formula, space group, system, method, result
orthorhombic titanium(010) surface, Fmmm, "Ti-terminated, with Ti beneath", DFT-r2SCAN, outer atoms move out from slab middle (Ti) -0.11 Å
rock-salt SnTe, Fm-3m, "(110) surface, ending in half a plane of SnTe over SnTe", r²SCAN+rVV10, outer atoms move out from slab middle (Te) -0.02 Å; outer atoms move out from slab middle (Sn) -0.27 Å
BaAu2Sb2, P21/m, "(11-2) surface, ending in Au over Sb", r²SCAN+rVV10, outer atoms move out from slab middle (Au) -0.51 Å
monoclinic RuBaO4(010) surface, P21/c, "terminated by a half layer of O, with O, BaRuO, O, O, BaRuO, O, 2 O and O beneath", DFT-r2SCAN, outer atoms move out from slab middle (O) -0.08 Å
orthorhombic VAgRb2S4(010) surface, Fddd, "terminated by 2 S, with Rb2AgV beneath", r²SCAN+rVV10, outer atoms move out from slab middle (S) -0.20 Å
cubic Ir3Nb(110) surface, Pm-3m, "terminated by a half layer of Ir, with NbIr beneath", DFT-r2SCAN, outer atoms move out from slab middle (Ir) -0.17 Å
β-silver gallium oxide(100) surface, -, "O-terminated, with Ga, AgO and AgGaO beneath", DFT-r2SCAN, outer atoms move out from slab middle (O) 0.06 Å
double perovskite OsFeCa2O6(010) surface, -, "terminated by a half layer of O, with a half layer of O, Ca, O, FeOs, O, Ca, 2 O, 2 O and Ca beneath", r²SCAN+U, outer atoms move out from slab middle (O) -0.16 Å
tetragonal lead diselenide(110) surface, I4/mcm, "terminated by a half layer of Pb, with Se beneath", r²SCAN+rVV10, outer atoms move out from slab middle (Pb) -0.39 Å
hexagonal AgYbSi(10-10) surface, P-62m, "terminated by a half layer of AgYbSi, with Ag beneath", DFT-r2SCAN, outer atoms move out from slab middle (Ag) -0.31 Å; outer atoms move out from slab middle (Yb) 0.01 Å; outer atoms move out from slab middle (Si) -0.01 Å
orthorhombic Sc7GeS5(100) surface, Cmcm, "Sc7GeS5-terminated, with Sc7GeS5 beneath", DFT-r2SCAN, outer atoms move out from slab middle (Ge) 0.03 Å; outer atoms move out from slab middle (S) 0.07 Å
Sc2ZrN3, Immm, "(011) surface, ending in half a plane of Zr over N", DFT-r2SCAN, outer atoms move out from slab middle (Zr) -0.14 Å
tetragonal NiLaPN(101) surface, P4/nmm, "La-terminated, with Ni beneath", DFT-r2SCAN, outer atoms move out from slab middle (La) -0.25 Å
triclinic CoMg2Y(010) surface, P-1, "Y-terminated, with MgCo beneath", DFT-r2SCAN, outer atoms move out from slab middle (Y) -0.12 Å
trigonal Hf2N2S(01-11) surface, P-3m1, "N-terminated, with Hf beneath", DFT-r2SCAN, outer atoms move out from slab middle (N) -0.06 Å
cubic Ni5Hf(110) surface, F-43m, "terminated by a half layer of Ni, with HfNi3 beneath", DFT-r2SCAN, outer atoms move out from slab middle (Ni) -0.11 Å